First-principles data

[EAM (force field)] Pd3NiPt4Mg (Fmm2): polycrystalline transverse sound velocity = 1.923 km/s, elastic Debye temperature θD = 262.8 K
[PET-OMat-S (machine-learned potential)] Zn4SnGeSi2As8 (P1): polycrystalline transverse sound velocity = 2.568 km/s, elastic Debye temperature θD = 295.7 K
[PET-OMat-S+D3(BJ) (machine-learned potential)] Li3TaNb2Co3Al3 (Imm2): polycrystalline transverse sound velocity = 3.795 km/s, elastic Debye temperature θD = 536.3 K
[DFT-PBEsol] ZnMg2Si (Amm2): polycrystalline transverse sound velocity = 3.214 km/s, elastic Debye temperature θD = 402.3 K
[DFT-PBEsol] SnBe2SiSb3As (P1): polycrystalline transverse sound velocity = 2.697 km/s, elastic Debye temperature θD = 306.9 K
[SevenNet-0 (machine-learned potential)] Nb2MgCa3N6 (P1): polycrystalline transverse sound velocity = 3.211 km/s, elastic Debye temperature θD = 435.5 K
[PBEsol+U] BaSrUNiO6 (F-43m): polycrystalline transverse sound velocity = 2.653 km/s, elastic Debye temperature θD = 369.7 K
[PET-OMAD-S (machine-learned potential)] Ta3Mo3C5N (P2): polycrystalline transverse sound velocity = 3.970 km/s, elastic Debye temperature θD = 596.8 K
[PET-OMat-S (machine-learned potential)] Au2CuCo2Hf3 (Ama2): polycrystalline transverse sound velocity = 1.978 km/s, elastic Debye temperature θD = 259.4 K
[DFT-r2SCAN] Co2La2GeSi (P4mm): polycrystalline transverse sound velocity = 2.155 km/s, elastic Debye temperature θD = 260.7 K
[EAM (force field)] Cu3NiCoPt (Cm): polycrystalline transverse sound velocity = 2.196 km/s, elastic Debye temperature θD = 324.2 K
[DFT-r2SCAN] Pt8Co (I4/mmm): polycrystalline transverse sound velocity = 2.074 km/s, elastic Debye temperature θD = 281.9 K
[MACE-MPA-0 (machine-learned potential)] Sc7Ga5Ge6O30 (P1): polycrystalline transverse sound velocity = 3.611 km/s, elastic Debye temperature θD = 519.4 K
[PET-OMAD-S (machine-learned potential)] Cd2Mg3ZnS6 (Pm): polycrystalline transverse sound velocity = 2.275 km/s, elastic Debye temperature θD = 269.6 K
[DFT-r2SCAN] CrTi3N4 (R-3m): polycrystalline transverse sound velocity = 5.925 km/s, elastic Debye temperature θD = 927.0 K
[DFT-PBEsol] Ga3Al3Mn2 (C222): polycrystalline transverse sound velocity = 3.286 km/s, elastic Debye temperature θD = 454.2 K